First-principles data

We ran DFT-r2SCAN on cubic Ru in Fm-3m, #225 ([11-2] shear on (111) at fixed hydrostatic p = 8 GPa, other σ_ij relaxed, σ and ε taken with respect to the unsheared state at p) (remark: past the first instability in r2SCAN) and found that its shear stress based on instantaneous area at a shear strain γ of 10.5% is 16.6 GPa, its shear stress based on instantaneous area at a shear strain γ of 14% is 21.1 GPa, its shear stress based on instantaneous area at a shear strain γ of 17.5% is 24.2 GPa, its shear stress based on instantaneous area at a shear strain γ of 21% is 25.4 GPa and its shear stress based on instantaneous area at a shear strain γ of 24.5% is 24.6 GPa.
When a free-standing 3.06 nm thick (100) film of RuSi in Pm-3m (21 atomic layers, both faces Si-terminated, 300 K, current along [010], by projection on atomic spheres) is calculated with DFT-r2SCAN, the fraction of the ballistic conductance carried by layer 7 from the top (Si) is 1.9 %, the fraction of the ballistic conductance carried by layer 8 from the top (Ru) is 4.2 %, the fraction of the ballistic conductance carried by layer 9 from the top (Si) is 2.0 %, the fraction of the ballistic conductance carried by layer 10 from the top (Ru) is 4.2 % and the fraction of the ballistic conductance carried by layer 11 from the top (Si) is 1.8 %.
When an added O atom (bonded to 3 Ti at 2.20 to 2.27 Å and 2 Zr at 2.23 to 2.34 Å; 1.4 Å outside the electrode's outer plane that the polarization points towards) at interstitial O (1.4 Å outside the electrode's outer plane that the polarization points towards) in a stack of o-Hf0.5Zr0.5O2 layer with a TiN(111) electrode on each side is calculated with PBEsol ΔSCF on r2SCAN geometries (remark: atoms' shifts narrowly missed their lab check; one small model of the interface; the stack's own moments are left out; the shift's zero is unsure by a few tenths of an eV), the O 1s BE shift with respect to the mean pristine orthorhombic Hf0.5Zr0.5O2 line between 3 and 5.5 Å from the metal is -0.15 eV, the initial-state part of the O 1s shift (relative to the mean line 3 to 5.5 Å from the metal in the orthorhombic Hf0.5Zr0.5O2 without the defect) is 0.44 eV and the final-state (screening) part of the O 1s shift (relative to the mean line 3 to 5.5 Å from the metal in the orthorhombic Hf0.5Zr0.5O2 without the defect) is -0.59 eV.
When a Ga atom (bonded to 5 O; 2.58 Å from the defect) at an O vacancy (charge 0; the missing O was bonded to 1 In, 1 Ga and 1 Zn; nearest metals Zn at 1.5 Å, In at 1.6 Å, Ga at 2.6 Å, Ga at 3.3 Å and In at 3.7 Å) in amorphous InGaZnO4 (cooled at 3 K/ps) is calculated with DFT-r2SCAN (remark: such values missed their lab check; a learned potential made the glass), the C_Q (e²qQ/h) of ⁷¹Ga is 24.4 MHz and the quadrupole asymmetry parameter η is 0.51.
When an In atom (bonded to 5 O and 1 H; to 6 O without the defect; 1.97 Å from the defect) at an O vacancy holding one H (charge +1; as H on metal; the missing O was bonded to 1 In, 2 Ga and 1 Zn; nearest metals Ga at 1.8 Å, Zn at 1.8 Å, In at 2.2 Å, Ga at 2.9 Å and In at 3.7 Å) in amorphous InGaZnO_x (In/Ga/Zn molar ratio 2/1/1) is calculated with DFT-r2SCAN (remark: not checked against measurements; a learned potential made the glass; without the cell's charged background, about 0.2 eV higher per unit of positive charge; with the core hole its sign may differ), the In 1s binding energy shift without final-state effects, relative to the In average in the defect-free film is 0.48 eV and the In 1s BE shift (initial state only, same atom, defective minus pristine) is 0.24 eV.
We ran DD-PBE0 on an interstitial O2 molecule in a-GaZnO with Ga:Zn = 5:1 (averaged over sites lining the voids) (remark: a learned potential made the glass; not checked against measurements; it may sooner change its charge at most sites; a lower hop is often missed; one hop doesn't show how mobile it is) and found that its lowest single-hop migration barrier of O2 in charge state 0 is 1.89 eV.
When a Si atom (bonded to 1 F at 2.03 Å and 3 Si at 2.33 to 2.49 Å; bonded to the added F; 1.3 Å into the Si from the interface) at an O vacancy with added F (charge +1; 0.3 Å into the amorphous Si4O5N2 from the interface) in a stack of Si4O5N2/Si(001) stack is calculated with DFT-HSE06 (remark: one small model of the interface), the IAO-derived net atomic charge q(Si) in the ground state is 0.34 e.
We ran DFT-r2SCAN on Cl at the Σ11 (113)[1-10] symmetric tilt grain boundary of fcc Ag (Γ = 1/0.70 atoms/nm²) (remark: this method missed its lab check) and found that its minimum segregation energy over all sites, relative to a substitutional site in bulk Ag (negative if bound) is -0.20 eV.
We ran PW6B95-D3(BJ)//ωB97X-D3(BJ) on the reactant complex of the gas-phase ligand exchange Hf(N(CH3)2)4 + Zn(C2H5)2 → Hf(N(CH3)2)3(C2H5) + Zn(N(CH3)2)(C2H5) (multiplicity = 1) (remark: not checked against measurements) and found that its relative enthalpy at 298 K (vs. separated reactants) is -45.2 kJ mol⁻¹.
We ran DFT-HSE06 on titanium replacing zinc (TiZn) in ordered inverse spinel Zn2SnO4 in P4_122, #91 (at the 4a Wyckoff position, CN = 6 (O), d_avg = 2.13 Å, Δμ_i = 0 for all exchanged species, referenced to the pure elements) (remark: a hybrid suits this metal reservoir poorly; not checked against measurements) and found that its midgap formation energy is -5.74 eV, its defect charge state q (E_F at midgap) is 2 e, its defect formation energy ΔH_D,q (q = +2, E_F = E_V) is -9.05 eV and its defect formation energy ΔH_D,q (q = +1, E_F = E_V) is -6.27 eV.
We ran LAK on interstitial O in a stack of amorphous HfO2 and amorphous SiO2 between TiN(001) electrodes with 1.7 more O per nm² (9.4 Å from the electrode's outer plane at interface 1 (with the amorphous HfO2) and 2.8 Å from the boundary between the oxides, in the amorphous HfO2, 8.6×10¹³ per cm²) (remark: one site in one model; includes another atom's leaving its site; includes a wider rearrangement of the stack; only one void was searched; not checked against measurements) and found that its formation energy with the electron reservoir at the electrode Fermi level and O2 molecules as the atomic reservoir is -6.53 eV.
When Zn2SnO4 (P4122) with Ga replacing 12.5% of the Zn atoms, i.e. 3.1×10²¹ Ga atoms per cm³ (neutral dopant in a periodic supercell, site coordinated by 6 O, undoped r2SCAN lattice parameters, site symmetry 2, without SOC) is calculated with HSE06 on r2SCAN geometries (remark: not checked against measurements; another form is close in energy, and other methods may prefer it), the number of delocalised electrons contributed per dopant is 1.